In at the Σ11 (332)[11̄0] symmetric tilt grain boundary of fcc Cu, substituting for Cu 1.4 Å from the boundary plane, one solute atom per 1.20 nm²
functional: r2SCAN
remark: this method missed its lab check
segregation energy relative to a substitutional site in bulk Cu (negative = favorable segregation): -0.16 eV